DFT results

Within GGA-PBEsol, orthorhombic Sc<sub>3</sub>ZnS in Cmcm, orthorhombic is found to have a lowest optical phonon at the zone centre (negative if imaginary) of 54.24 cm⁻¹.
Within r²SCAN, rhombohedral Ni<sub>2</sub>CuAl<sub>4</sub> in R-3m, rhombohedral is found to have a bulk modulus of 108 GPa.
Within r²SCAN, rhombohedral antimony(III) telluride in R-3c, rhombohedral is found to have a computed band gap of 0.00 eV. When Sb2Te3 (rhombohedral, R-3m) is measured, the band gap is 0.3 eV.
Within WC, cubic germanium monoselenide in Pm-3m, cubic is found to have a formation energy of 0.07 eV per atom. In experiments on GeSe (Pnma), the formation enthalpy is -50.3 kJ/mol (298.15 K).